Computed values

- AlLuSi$_{2}$ (P$\bar{3}$m1): HISS average DOS within approximately ±0.2 eV of the Fermi level 0.251 states/eV per atom